Relaxed structures from a DFT study of SiMe2(NMe2)2 adsorbed on chlorinated monoclinic HfO2(-111), with 2.3 terminal Cl and 6.9 bridging Cl per nm²

They can include metastable forms and reference structures, such as a clean host or a free molecule. Learned potentials proposed many of the starting structures, and made any amorphous part.

A slab (C6Cl24H18Hf36N2O60Si), relaxed in r2SCAN+rVV10 with the first 42 atoms held:
147
Lattice="11.8704 0 0 -4.9449 11.0328 0 0 0 32" pbc="T T F"
Cl 4.511 2.11 5
Cl -1.092 5.788 5.001
Cl 5.171 9.465 5
Cl -0.351 2.509 5.469
Cl 5.913 6.187 5.468
Cl 0.31 9.863 5.469
Cl 7.944 3.608 5.684
Cl 2.34 7.286 5.684
Cl -3.265 10.963 5.684
Cl 7.888 0.628 5.99
Cl 2.283 4.305 5.99
Cl -3.322 7.982 5.99
O 10.39 0.469 7.192
Hf 9.594 2.335 7.177
O 4.785 4.146 7.191
Hf 3.989 6.012 7.177
O -0.821 7.824 7.192
Hf -1.616 9.69 7.177
Hf 3.752 2.41 7.281
Hf -1.853 6.087 7.281
Hf 4.412 9.765 7.281
O 4.139 0.48 7.472
O -1.466 4.158 7.473
O 4.799 7.835 7.473
Hf 6.124 0.074 7.667
Hf 0.519 3.752 7.667
Hf 6.784 7.429 7.666
O 1.78 2.051 7.759
O 8.045 5.729 7.76
O 2.44 9.406 7.759
Hf 0.452 0.42 7.875
Hf 6.717 4.098 7.874
Hf 1.112 7.775 7.874
O 5.896 2.092 8.122
O 0.29 5.77 8.122
O 6.556 9.447 8.122
O -0.585 2.196 8.509
O 5.681 5.873 8.509
O 0.076 9.551 8.509
O 8.383 2.891 8.671
O 2.777 6.569 8.671
O -2.828 10.246 8.671
O 3.76 2.922 9.389
O -1.846 6.598 9.388
O 4.42 10.276 9.388
O 6.624 0.19 9.748
O 1.019 3.868 9.747
O 7.283 7.545 9.747
O 0.229 0.29 9.985
O 6.494 3.966 9.985
O 0.89 7.644 9.986
Hf 5.439 2.032 10.284
Hf -0.167 5.71 10.283
Hf 6.099 9.387 10.283
O 4.192 0.409 10.449
O -1.413 4.087 10.451
O 4.851 7.764 10.451
Hf -0.273 2.315 10.623
Hf 5.992 5.992 10.622
Hf 0.386 9.671 10.625
Hf 8.528 3.478 10.666
Hf 2.922 7.154 10.667
Hf -2.683 10.833 10.667
O 9.672 1.691 10.829
O 4.067 5.368 10.829
O -1.538 9.046 10.828
Hf 8.429 0.061 10.98
Hf 2.824 3.738 10.982
Hf -2.783 7.418 10.98
O 1.755 1.82 11.296
O 8.02 5.497 11.295
O 2.413 9.175 11.296
O 7.238 1.909 11.515
O 1.633 5.584 11.518
O -3.971 9.265 11.513
O 4.495 2.838 11.886
O -1.108 6.521 11.883
O 5.156 10.196 11.883
O -0.122 2.905 12.643
O 6.142 6.581 12.641
O 0.534 10.259 12.647
O 8.845 3.586 12.75
O -2.361 10.944 12.748
O 3.238 7.263 12.751
O 7.976 0.001 13.143
O 2.371 3.676 13.149
O -3.235 7.357 13.143
Hf 1.548 1.675 13.413
Hf 7.812 5.356 13.411
Hf 2.203 9.034 13.412
O 0.206 0.06 13.502
O 6.473 3.737 13.506
O 0.868 7.411 13.508
Hf 7.733 2.023 13.568
Hf 2.127 5.699 13.572
Hf -3.477 9.38 13.571
O 9.716 1.622 13.81
O 4.111 5.299 13.808
O -1.492 8.975 13.806
Hf 4.501 3.368 13.991
Hf -1.105 7.046 13.984
Hf 5.158 10.723 13.988
O 3.459 1.63 14.134
Hf -1.354 3.443 14.136
O -2.141 5.306 14.112
Hf 4.91 7.122 14.134
O 4.118 8.985 14.115
Hf -0.699 10.798 14.149
Cl 5.993 1.465 15.26
Cl 0.381 5.143 15.268
Cl 6.636 8.82 15.252
Cl 0.309 2.163 15.607
Cl 6.582 5.85 15.606
Cl 0.972 9.518 15.611
Cl 8.592 3.261 15.812
Cl 2.988 6.934 15.813
Cl -2.642 10.596 15.797
Cl 3.814 3.68 16.295
Cl -1.831 7.335 16.283
Cl 4.441 11.018 16.288
H 4.313 0.734 17.525
H 2.171 1.795 17.838
H 6.85 10.018 17.93
H -3.71 8.825 18.001
C 7.294 9.213 18.539
C 4.283 0.372 18.564
H 6.549 8.407 18.608
H -0.122 10.458 18.607
C 2.144 1.426 18.869
H -1.415 8.207 18.943
N 2.914 0.203 18.989
H 1.101 1.242 19.137
H 4.834 1.114 19.164
H 2.529 2.235 19.509
N -4.197 9.679 19.855
C -1.448 8.571 19.972
H 6.005 10.961 20.122
Si -2.547 10.064 20.163
H -0.422 8.777 20.285
H -1.826 7.761 20.601
C 6.539 10.138 20.624
H 5.814 9.327 20.77
H 6.85 10.488 21.607
C -2.431 10.723 21.909
H 1.974 0.631 22.035
H -1.382 10.917 22.149
H -2.812 10.016 22.65

A slab (C6Cl24H18Hf36N2O60Si), relaxed in r2SCAN+rVV10 with the first 42 atoms held:
147
Lattice="11.8704 0 0 -4.9449 11.0328 0 0 0 32" pbc="T T F"
Cl 4.511 2.11 5
Cl -1.092 5.788 5.001
Cl 5.171 9.465 5
Cl -0.351 2.509 5.469
Cl 5.913 6.187 5.468
Cl 0.31 9.863 5.469
Cl 7.944 3.608 5.684
Cl 2.34 7.286 5.684
Cl -3.265 10.963 5.684
Cl 7.888 0.628 5.99
Cl 2.283 4.305 5.99
Cl -3.322 7.982 5.99
O 10.39 0.469 7.192
Hf 9.594 2.335 7.177
O 4.785 4.146 7.191
Hf 3.989 6.012 7.177
O -0.821 7.824 7.192
Hf -1.616 9.69 7.177
Hf 3.752 2.41 7.281
Hf -1.853 6.087 7.281
Hf 4.412 9.765 7.281
O 4.139 0.48 7.472
O -1.466 4.158 7.473
O 4.799 7.835 7.473
Hf 6.124 0.074 7.667
Hf 0.519 3.752 7.667
Hf 6.784 7.429 7.666
O 1.78 2.051 7.759
O 8.045 5.729 7.76
O 2.44 9.406 7.759
Hf 0.452 0.42 7.875
Hf 6.717 4.098 7.874
Hf 1.112 7.775 7.874
O 5.896 2.092 8.122
O 0.29 5.77 8.122
O 6.556 9.447 8.122
O -0.585 2.196 8.509
O 5.681 5.873 8.509
O 0.076 9.551 8.509
O 8.383 2.891 8.671
O 2.777 6.569 8.671
O -2.828 10.246 8.671
O 3.759 2.921 9.389
O -1.845 6.599 9.388
O 4.42 10.276 9.389
O 6.625 0.19 9.748
O 1.019 3.867 9.748
O 7.284 7.546 9.747
O 0.23 0.29 9.986
O 6.495 3.966 9.985
O 0.889 7.644 9.986
Hf 5.438 2.033 10.284
Hf -0.167 5.71 10.284
Hf 6.098 9.387 10.284
O 4.852 7.764 10.45
O 4.192 0.409 10.451
O -1.413 4.086 10.452
Hf -0.273 2.315 10.623
Hf 5.992 5.992 10.621
Hf 0.388 9.67 10.622
Hf 8.528 3.475 10.667
Hf 2.922 7.154 10.667
Hf -2.682 10.833 10.666
O 9.672 1.69 10.83
O 4.067 5.369 10.828
O -1.538 9.047 10.828
Hf 8.429 0.06 10.982
Hf 2.824 3.739 10.983
Hf -2.781 7.418 10.98
O 1.755 1.821 11.297
O 8.021 5.496 11.293
O 2.416 9.174 11.296
O 7.239 1.907 11.518
O 1.633 5.585 11.516
O -3.971 9.265 11.516
O 4.497 2.844 11.884
O -1.109 6.52 11.883
O 5.158 10.197 11.885
O -0.124 2.904 12.645
O 6.141 6.583 12.639
O 0.54 10.26 12.641
O 3.239 7.262 12.749
O -2.364 10.943 12.749
O 8.845 3.583 12.752
O 7.976 -0.001 13.147
O 2.369 3.679 13.149
O -3.235 7.356 13.143
Hf 1.548 1.678 13.414
Hf 7.813 5.355 13.408
Hf 2.207 9.03 13.414
O 0.208 0.06 13.507
O 6.474 3.734 13.508
O 0.864 7.413 13.503
Hf 7.732 2.02 13.572
Hf 2.124 5.701 13.572
Hf -3.477 9.379 13.57
O 9.716 1.621 13.814
O 4.111 5.3 13.808
O -1.493 8.979 13.806
Hf 4.502 3.371 13.993
Hf -1.108 7.047 13.99
Hf 5.161 10.722 13.993
O 3.466 1.632 14.116
Hf -1.354 3.442 14.139
O -2.143 5.305 14.114
Hf 4.912 7.12 14.135
O 4.124 8.982 14.115
Hf -0.692 10.8 14.134
Cl 5.987 1.464 15.268
Cl 0.374 5.147 15.269
Cl 6.647 8.826 15.262
Cl 0.313 2.166 15.611
Cl 6.587 5.85 15.595
Cl 0.967 9.519 15.607
Cl 8.591 3.258 15.816
Cl 2.969 6.935 15.796
Cl -2.616 10.622 15.802
Cl 3.804 3.673 16.297
Cl -1.847 7.346 16.283
Cl 4.437 11.01 16.292
H 5.406 7.607 17.623
H 6.955 10.43 17.918
H -3.773 9.075 18.098
H 8.495 5.338 18.166
H 6.76 5.291 18.503
H 4.714 6.343 18.645
C 5.063 7.379 18.635
C -4.248 9.906 18.622
H 4.198 8.019 18.832
C 7.736 5.493 18.945
H -3.459 10.617 18.909
H -1.974 7.013 19.322
N 7.806 6.844 19.457
H 7.913 4.74 19.729
N 6.917 9.423 19.789
Si 6.414 7.776 19.871
H 5.531 11.025 19.93
C -2.777 7.129 20.061
H -2.754 8.153 20.433
C 6.282 10.49 20.531
H 0.1 0.197 20.854
H -2.555 6.451 20.899
H 5.79 10.104 21.422
C 5.761 7.45 21.593
H 5.584 6.378 21.71
H 4.815 7.957 21.797
H 6.478 7.75 22.361

A slab (C6Cl24H18Hf36N2O60Si), relaxed in r2SCAN+rVV10 with the first 42 atoms held:
147
Lattice="11.8704 0 0 -4.9449 11.0328 0 0 0 32" pbc="T T F"
Cl 4.511 2.11 5
Cl -1.092 5.788 5.001
Cl 5.171 9.465 5
Cl -0.351 2.509 5.469
Cl 5.913 6.187 5.468
Cl 0.31 9.863 5.469
Cl 7.944 3.608 5.684
Cl 2.34 7.286 5.684
Cl -3.265 10.963 5.684
Cl 7.888 0.628 5.99
Cl 2.283 4.305 5.99
Cl -3.322 7.982 5.99
O 10.39 0.469 7.192
Hf 9.594 2.335 7.177
O 4.785 4.146 7.191
Hf 3.989 6.012 7.177
O -0.821 7.824 7.192
Hf -1.616 9.69 7.177
Hf 3.752 2.41 7.281
Hf -1.853 6.087 7.281
Hf 4.412 9.765 7.281
O 4.139 0.48 7.472
O -1.466 4.158 7.473
O 4.799 7.835 7.473
Hf 6.124 0.074 7.667
Hf 0.519 3.752 7.667
Hf 6.784 7.429 7.666
O 1.78 2.051 7.759
O 8.045 5.729 7.76
O 2.44 9.406 7.759
Hf 0.452 0.42 7.875
Hf 6.717 4.098 7.874
Hf 1.112 7.775 7.874
O 5.896 2.092 8.122
O 0.29 5.77 8.122
O 6.556 9.447 8.122
O -0.585 2.196 8.509
O 5.681 5.873 8.509
O 0.076 9.551 8.509
O 8.383 2.891 8.671
O 2.777 6.569 8.671
O -2.828 10.246 8.671
O 3.76 2.922 9.389
O -1.845 6.599 9.389
O 4.42 10.277 9.388
O 6.624 0.19 9.748
O 1.019 3.868 9.748
O 7.284 7.545 9.747
O 0.229 0.289 9.986
O 6.495 3.967 9.985
O 0.889 7.644 9.986
Hf 5.438 2.033 10.284
Hf -0.166 5.71 10.284
Hf 6.099 9.387 10.283
O 4.192 0.409 10.449
O -1.413 4.087 10.45
O 4.851 7.764 10.451
Hf -0.273 2.316 10.623
Hf 5.992 5.993 10.623
Hf 0.387 9.671 10.623
Hf 8.528 3.478 10.666
Hf 2.922 7.154 10.668
Hf -2.682 10.833 10.666
O 9.672 1.692 10.83
O 4.067 5.369 10.83
O -1.538 9.047 10.829
Hf 8.43 0.061 10.98
Hf 2.824 3.739 10.983
Hf -2.781 7.417 10.981
O 1.755 1.82 11.296
O 8.019 5.498 11.295
O 2.414 9.174 11.295
O 7.239 1.91 11.515
O 1.633 5.585 11.519
O -3.971 9.264 11.513
O 4.496 2.841 11.886
O -1.109 6.519 11.885
O 5.155 10.195 11.884
O -0.123 2.907 12.641
O 6.14 6.582 12.643
O 0.535 10.261 12.643
O 8.846 3.59 12.75
O -2.364 10.943 12.749
O 3.239 7.263 12.752
O 7.976 0.002 13.144
O 2.371 3.677 13.149
O -3.235 7.357 13.145
Hf 1.546 1.677 13.412
Hf 7.811 5.358 13.412
Hf 2.205 9.034 13.411
O 0.205 0.059 13.501
O 6.473 3.739 13.507
O 0.868 7.412 13.509
Hf 7.732 2.025 13.566
Hf 2.126 5.699 13.573
Hf -3.479 9.38 13.568
O 9.715 1.623 13.81
O 4.11 5.298 13.815
O -1.493 8.977 13.808
Hf 4.501 3.368 13.995
Hf -1.106 7.048 13.991
Hf 5.158 10.725 13.991
O 3.461 1.628 14.124
Hf -1.355 3.446 14.135
O -2.145 5.309 14.122
Hf 4.909 7.122 14.138
O 4.118 8.985 14.12
Hf -0.694 10.799 14.142
Cl 5.993 1.465 15.255
Cl 0.38 5.144 15.269
Cl 6.641 8.82 15.254
Cl 0.304 2.166 15.599
Cl 6.581 5.848 15.609
Cl 0.979 9.522 15.604
Cl 8.592 3.257 15.812
Cl 2.987 6.932 15.817
Cl -2.637 10.607 15.797
Cl 3.805 3.656 16.301
Cl -1.815 7.353 16.294
Cl 4.465 11.018 16.297
H 4.746 0.698 17.714
H 1.84 1.635 17.899
H 7.685 8.875 17.988
H -0.803 10.104 18.114
H -4.647 10.568 18.227
C -0.217 10.943 18.492
H 0.818 10.609 18.635
C -4.304 9.668 18.74
C 1.612 1.736 18.962
H 0.526 1.752 19.081
H -2.35 7.919 19.248
H 1.992 2.712 19.278
H 6.769 9.345 19.428
N -3.047 9.897 19.413
N 4.174 0.385 19.74
H 5.112 2.297 19.707
Si 2.454 0.4 19.961
C -2.51 8.69 20.012
C 5.003 1.407 20.348
H 6.011 1.018 20.54
H -1.548 8.899 20.484
H -3.184 8.268 20.773
H 4.584 1.726 21.302
C 2.123 0.698 21.778
H 1.057 0.557 21.977
H 2.377 1.71 22.099
H -2.271 11.03 22.409

A slab (C6Cl24H18Hf36N2O60Si), relaxed in r2SCAN+rVV10 with the first 42 atoms held:
147
Lattice="11.8704 0 0 -4.9449 11.0328 0 0 0 32" pbc="T T F"
Cl 4.511 2.11 5
Cl -1.092 5.788 5.001
Cl 5.171 9.465 5
Cl -0.351 2.509 5.469
Cl 5.913 6.187 5.468
Cl 0.31 9.863 5.469
Cl 7.944 3.608 5.684
Cl 2.34 7.286 5.684
Cl -3.265 10.963 5.684
Cl 7.888 0.628 5.99
Cl 2.283 4.305 5.99
Cl -3.322 7.982 5.99
O 10.39 0.469 7.192
Hf 9.594 2.335 7.177
O 4.785 4.146 7.191
Hf 3.989 6.012 7.177
O -0.821 7.824 7.192
Hf -1.616 9.69 7.177
Hf 3.752 2.41 7.281
Hf -1.853 6.087 7.281
Hf 4.412 9.765 7.281
O 4.139 0.48 7.472
O -1.466 4.158 7.473
O 4.799 7.835 7.473
Hf 6.124 0.074 7.667
Hf 0.519 3.752 7.667
Hf 6.784 7.429 7.666
O 1.78 2.051 7.759
O 8.045 5.729 7.76
O 2.44 9.406 7.759
Hf 0.452 0.42 7.875
Hf 6.717 4.098 7.874
Hf 1.112 7.775 7.874
O 5.896 2.092 8.122
O 0.29 5.77 8.122
O 6.556 9.447 8.122
O -0.585 2.196 8.509
O 5.681 5.873 8.509
O 0.076 9.551 8.509
O 8.383 2.891 8.671
O 2.777 6.569 8.671
O -2.828 10.246 8.671
O 3.76 2.922 9.388
O -1.845 6.598 9.389
O 4.42 10.276 9.389
O 6.624 0.19 9.748
O 1.019 3.869 9.748
O 7.284 7.545 9.748
O 0.229 0.288 9.986
O 6.495 3.967 9.985
O 0.889 7.644 9.986
Hf 5.438 2.032 10.283
Hf -0.167 5.709 10.283
Hf 6.098 9.387 10.284
O -1.414 4.087 10.449
O 4.191 0.409 10.45
O 4.852 7.764 10.451
Hf -0.274 2.315 10.622
Hf 5.993 5.992 10.623
Hf 0.387 9.67 10.622
Hf 8.527 3.477 10.667
Hf 2.923 7.155 10.667
Hf -2.683 10.832 10.667
O 9.672 1.691 10.829
O 4.067 5.369 10.83
O -1.538 9.046 10.828
Hf 8.43 0.061 10.982
Hf 2.824 3.739 10.98
Hf -2.782 7.416 10.981
O 1.753 1.82 11.294
O 8.019 5.497 11.296
O 2.416 9.175 11.296
O 7.238 1.908 11.515
O 1.634 5.588 11.516
O -3.972 9.262 11.517
O 4.496 2.842 11.883
O -1.109 6.517 11.885
O 5.156 10.195 11.886
O -0.127 2.907 12.64
O 6.142 6.583 12.645
O 0.54 10.262 12.64
O -2.368 10.94 12.749
O 8.845 3.586 12.75
O 3.244 7.267 12.752
O 7.976 0.001 13.149
O 2.371 3.68 13.143
O -3.235 7.353 13.145
Hf 1.544 1.679 13.411
Hf 7.812 5.353 13.414
Hf 2.209 9.034 13.412
O 0.207 0.055 13.508
O 6.469 3.736 13.503
O 0.87 7.417 13.505
Hf 7.73 2.024 13.57
Hf 2.128 5.702 13.57
Hf -3.477 9.374 13.571
O 9.715 1.622 13.812
O 4.111 5.301 13.812
O -1.491 8.975 13.8
Hf 4.497 3.369 13.989
Hf -1.104 7.043 13.988
Hf 5.162 10.726 13.995
O 3.461 1.628 14.11
Hf -1.352 3.442 14.141
O -2.144 5.304 14.125
Hf 4.912 7.123 14.139
O 4.122 8.988 14.13
Hf -0.695 10.798 14.131
Cl 5.979 1.465 15.263
Cl 0.385 5.149 15.257
Cl 6.649 8.819 15.269
Cl 0.321 2.183 15.596
Cl 6.574 5.841 15.609
Cl 0.972 9.521 15.607
Cl 8.565 3.251 15.797
Cl 2.988 6.933 15.818
Cl -2.616 10.611 15.805
Cl 9.426 0.001 16.305
Cl 3.767 3.658 16.286
Cl -1.835 7.355 16.281
H -1.308 4.651 17.481
H 0.394 0.546 17.913
H 0.501 6.184 17.875
H 1.88 1.454 18.219
H -1.399 3.134 18.399
C -1.114 4.187 18.456
C 1.098 0.861 18.697
N 0.289 4.307 18.805
C 0.72 5.696 18.83
H 1.796 5.758 18.997
H 3.177 3.35 19.143
H -3.385 10.981 19.102
H -1.787 4.691 19.17
H 10.413 0.689 19.529
H 0.213 6.29 19.609
N 0.43 1.622 19.728
Si 0.867 3.246 20.067
C 2.722 3.432 20.132
C 11.172 0.915 20.293
H 3.015 4.398 20.55
H 6.541 10.991 20.731
H 3.151 2.657 20.77
H 10.698 1.502 21.078
C 0.108 3.724 21.711
H -0.983 3.757 21.674
H 0.449 4.723 21.993
H 0.395 3.04 22.512
